{"compound": "Ni2GaAs", "space_group": "Pmc21", "method": "DFT (PBEsol)", "electronic density of states near the Fermi level (within about 0.2 eV) [states/eV per atom]": 0.347}
{"compound": "B2NAs", "space_group": "R3m", "system": "on the lattice of B2NP", "method": "PW91", "electronic density of states near the Fermi level (within about 0.2 eV) [states/eV per atom]": 0.049}
{"compound": "FeCo9", "space_group": "Amm2", "system": "-3% [010] uniaxial strain", "method": "DFT (r2SCAN)", "electronic density of states near the Fermi level (within about 0.2 eV) [states/eV per atom]": 0.872, "spin polarization near E_F [%]": -70.63, "maximum local spin moment [μ_B]": 2.813}
{"compound": "W2CoB2", "space_group": "Immm", "system": "-1% [100] uniaxial strain", "method": "DFT (PBEsol)", "electronic density of states near the Fermi level (within about 0.2 eV) [states/eV per atom]": 0.475, "E(ε) − E(0) [meV atom⁻¹]": 1.455, "σ_uniaxial (tensile > 0) [GPa]": -4.399}
{"compound": "In3GaN3As", "space_group": "Pm", "system": "-3.6% [100] uniaxial strain", "method": "DFT (LDA)", "electronic density of states near the Fermi level (within about 0.2 eV) [states/eV per atom]": 0.104, "E(ε) − E(0) [meV atom⁻¹]": 12.29, "σ_uniaxial (tensile > 0) [GPa]": -6.364}
{"compound": "WVS3Te", "space_group": "P3m1", "system": "keeping the WMoS3Te lattice", "method": "r²SCAN+rVV10", "electronic density of states near the Fermi level (within about 0.2 eV) [states/eV per atom]": 0.265, "spin polarization near E_F [%]": -61.49, "maximum local spin moment [μ_B]": 0.952}
{"compound": "Ga3AlN3Sb", "space_group": "Pmm2", "method": "rSCAN", "electronic density of states near the Fermi level (within about 0.2 eV) [states/eV per atom]": 0.163}
{"compound": "L12 AuCu3", "space_group": "Pm-3m", "system": "under biaxial strain of +1.6% in the (001) plane", "method": "BLYP", "electronic density of states near the Fermi level (within about 0.2 eV) [states/eV per atom]": 0.288, "E(ε) − E(0) [meV atom⁻¹]": 1.792, "average in-plane stress (σ_xx + σ_yy)/2 (tensile > 0) [GPa]": 1.305}
{"compound": "Hf4WC5", "space_group": "R-3m", "system": "+2.4% [0001] uniaxial strain", "method": "DFT (PBE)", "electronic density of states near the Fermi level (within about 0.2 eV) [states/eV per atom]": 0.183, "E(ε) − E(0) [meV atom⁻¹]": 9.778, "σ_uniaxial (tensile > 0) [GPa]": 11.13}
{"compound": "AgSb2AlTe5", "space_group": "P3m1", "method": "rev-vdW-DF2", "electronic density of states near the Fermi level (within about 0.2 eV) [states/eV per atom]": 0.199}
{"compound": "Pb2SiC", "space_group": "P-6m2", "method": "rev-vdW-DF2", "remark": "doubtful: it relaxed to a cell whose proportions differ from the given one's by over 8%", "electronic density of states near the Fermi level (within about 0.2 eV) [states/eV per atom]": 0.774, "average band velocity magnitude at E_F [10⁵ m/s]": 3.894}
{"compound": "CuSn4As3", "space_group": "P-6m2", "method": "DFT (PBEsol)", "electronic density of states near the Fermi level (within about 0.2 eV) [states/eV per atom]": 0.478}
{"compound": "YTe3", "space_group": "Cmcm", "system": "sheared by +4.5% between the [010] and [001] axes", "method": "PBE+D3(BJ)", "electronic density of states near the Fermi level (within about 0.2 eV) [states/eV per atom]": 0.241, "E(ε) − E(0) [meV atom⁻¹]": 3.485, "shear stress [GPa]": 0.843}
{"compound": "Fe2PtNi", "space_group": "Pmmm", "method": "DFT (PBEsol)", "electronic density of states near the Fermi level (within about 0.2 eV) [states/eV per atom]": 0.631, "average band velocity magnitude at E_F [10⁵ m/s]": 4.088, "spin polarization near E_F [%]": -41.42, "maximum local spin moment [μ_B]": 2.688}
{"compound": "AuCdSn2", "space_group": "P-6m2", "system": "-2.4% [11-20] uniaxial strain", "method": "optB88-vdW", "electronic density of states near the Fermi level (within about 0.2 eV) [states/eV per atom]": 0.473}
{"compound": "L12 ScGa3", "space_group": "Pm-3m", "system": "on the lattice of ScAl3", "method": "DFT (PBE)", "electronic density of states near the Fermi level (within about 0.2 eV) [states/eV per atom]": 0.419, "average band velocity magnitude at E_F [10⁵ m/s]": 6.957, "Hill-averaged shear modulus G_H [GPa]": 37.84, "E_VRH [GPa]": 97.50, "elastic stiffness c11 [GPa]": 131.6, "elastic stiffness c12 [GPa]": 49.30}